{"compound": "As2Se3", "system": "substitutional Si on the As site (6-fold site) in a sheet, 6.25% Si", "method": "PBEsol", "calculated widest gap near the Fermi level [eV]": 0.674, "calculated gap between filled and empty levels [eV]": 0.000}
{"compound": "Zr5S8", "space_group": "No. 166", "method": "HSE06", "remark": "doubtful", "density of states within about 0.4 eV of the Fermi level [states/eV per atom]": 0.326}
{"compound": "Ba4FeBi3O12", "space_group": "Im-3m", "system": "neutral O vacancy (next to 2 Bi), 40-atom cell", "method": "r2SCAN", "mean outward shift of the defect site's first shell of neighbours [Å]": -0.042, "largest shift of a host atom [Å]": 0.100}
{"compound": "Sc3Rh2Pt (110) surface", "space_group": "No. 123", "system": "9.1 Å film", "method": "AM05", "remark": "doubtful: it includes the strain energy of another functional's geometry", "surface energy [J/m2]": 1.69}
{"compound": "Ca2PtSi", "space_group": "No. 160", "system": "neutral Si vacancy defect, 28-atom cell, from the pure elements", "method": "r2SCAN", "defect formation energy [eV]": 1.97}
{"compound": "YRh2NiSi2", "space_group": "Imma", "system": "neutral Rh-on-Si antisite, 36-atom cell", "method": "PBEsol", "density of states within about 0.4 eV of the Fermi level [states/eV per atom]": 0.385}
{"compound": "Ba2LaRuO6", "space_group": "No. 148", "system": "neutral Ba vacancy defect, 30-atom cell", "method": "LC-ωPBE", "remark": "not the ground state; doubtful", "calculated widest gap near the Fermi level [eV]": 4.774}
{"compound": "MgSc4C2S (11-20) surface", "space_group": "No. 187", "system": "6.7 Å film", "method": "HSE06", "remark": "doubtful: it includes the strain energy of another functional's geometry", "surface energy [J/m2]": 1.47}
{"compound": "PtPd6Au", "space_group": "No. 123", "method": "PBEsol", "density of states within about 0.4 eV of the Fermi level [states/eV per atom]": 1.560}
{"compound": "Cs4TlCl5", "space_group": "I4", "system": "(110) surface, 7.6 Å film", "method": "N12", "electron affinity [eV]": 1.15}
{"compound": "PtPd5Cu6 (010) surface", "space_group": "No. 65", "system": "6.3 Å film", "method": "PBEsol", "surface energy [J/m2]": 1.81}
{"compound": "ordered Hf0.5Ti1.5P (100) surface", "space_group": "No. 107", "system": "5.4 Å film", "method": "HSE06", "remark": "doubtful: it includes the strain energy of another functional's geometry", "surface energy [J/m2]": 2.14}